Simulation summary

Calculations on Si in place of Ni at the Σ = 9 (221) symmetric tilt grain boundary (tilt axis [1-10]) in CsCl-type NiAl (one segregated atom for every 0.74 nm² of boundary) with RPBE (remark: not checked against measurements) yield a ΔE_seg for the lowest-energy segregation site, bulk NiAl substitutional reference (negative = attractive) of -1.54 eV.